Q: What does rev-vdW-DF2 give for tetragonal GaNbY [P4/nmm] (fixed YNbSi cell)?
A: The mean density of states in a window of roughly ±0.2 eV centred on E$_F$ is 0.813 states/eV per atom.

Q: What does DFT (r2SCAN) give for tetragonal Ru$_4$NbHfTi$_2$ [P4/mmm]?
A: The mean density of states in a window of roughly ±0.2 eV centred on E$_F$ is 0.451 states/eV per atom.

Q: What does optB88-vdW give for tetragonal Hf$_2$Ge [I4/mcm] (uniaxial [110] strain of -1%)?
A: The mean density of states in a window of roughly ±0.2 eV centred on E$_F$ is 0.367 states/eV per atom, the strain-induced change in total energy is 1.290 meV atom⁻¹ and the σ (uniaxial, tension positive) is -2.070 GPa.

Q: What does hybrid DFT (HSE06) give for tetragonal NiScC$_2$ [P4/nmm]?
A: The mean density of states in a window of roughly ±0.2 eV centred on E$_F$ is 0.279 states/eV per atom.

Task: estimate the DFT-PBEsol result for tetragonal ZnCu$_2$Sc$_3$ [P4/mmm] (uniaxial [110] strain of +0.5%).
Answer: mean density of states in a window of roughly ±0.2 eV centred on E$_F$ 0.749 states/eV per atom, strain-induced change in total energy 0.242 meV atom⁻¹ and σ (uniaxial, tension positive) 0.588 GPa

Task: estimate the WC result for cubic AlGaY$_2$ [Fm$\bar{3}$m].
Answer: mean density of states in a window of roughly ±0.2 eV centred on E$_F$ 0.438 states/eV per atom and mean magnitude of the group velocity on the Fermi surface 4.767 10⁵ m/s

Q: What does optB88-vdW give for Y2Pt2Au [Immm] (remark: doubtful: the average over energy may be far from the value at the Fermi level itself, and can even change the other way)?
A: The mean density of states in a window of roughly ±0.2 eV centred on E$_F$ is 0.448 states/eV per atom.

Task: estimate the r2SCAN+D3(BJ) result for hexagonal TiSe$_2$ [P6$_3$mc] (ε$_{biax}$ = -0.8% in the (0001) plane).
Answer: mean density of states in a window of roughly ±0.2 eV centred on E$_F$ 0.278 states/eV per atom, strain-induced change in total energy 1.339 meV atom⁻¹ and mean in-plane stress (negative in compression) -1.222 GPa

Q: What does vdW-DF give for orthorhombic MoW$_4$Ta [Cmm2]?
A: The mean density of states in a window of roughly ±0.2 eV centred on E$_F$ is 0.430 states/eV per atom.

Q: What does optB88-vdW give for cubic Ti$_3$ZrC$_4$ [Pm$\bar{3}$m]?
A: The mean density of states in a window of roughly ±0.2 eV centred on E$_F$ is 0.141 states/eV per atom.

Task: estimate the HSEsol result for tetragonal CoNbTi$_4$ [P4/mmm] (shear strain of +4.5% between the [001] and [100] directions).
Answer: mean density of states in a window of roughly ±0.2 eV centred on E$_F$ 0.763 states/eV per atom, spin polarisation near the Fermi level 2.60 %, maximum atom-resolved spin moment 1.529 μ_B, strain-induced change in total energy 6.828 meV atom⁻¹ and shearing stress (τ) 3.042 GPa

Task: estimate the BLYP result for InGa3BSb5 [R3m].
Answer: mean density of states in a window of roughly ±0.2 eV centred on E$_F$ 0.079 states/eV per atom

Task: estimate the DFT (LDA) result for cubic CuRuHf$_2$ [Fm$\bar{3}$m].
Answer: mean density of states in a window of roughly ±0.2 eV centred on E$_F$ 0.728 states/eV per atom and mean magnitude of the group velocity on the Fermi surface 3.892 10⁵ m/s

Q: What does LAK give for L12 Pt3Ag [Pm-3m] (-0.8% uniaxial strain along [001]) (remark: doubtful)?
A: The mean density of states in a window of roughly ±0.2 eV centred on E$_F$ is 0.943 states/eV per atom.

Task: estimate the DFT (r2SCAN) result for Lu2In [P63/mmc] (on the lattice of Y2In).
Answer: mean density of states in a window of roughly ±0.2 eV centred on E$_F$ 1.031 states/eV per atom

Task: estimate the HISS result for La2Ni2Al [Immm].
Answer: mean density of states in a window of roughly ±0.2 eV centred on E$_F$ 0.510 states/eV per atom